cubic ZrTe3O8 (Ia-3, no. 206)
functional: GGA-PBEsol
theoretical minimum direct band gap: 3.73 eV

hexagonal Re2C (P63/mmc, no. 194)
functional: r2SCANh
elastic modulus C33: 1044 GPa
elastic modulus C44: 281 GPa
elastic modulus C66: 280 GPa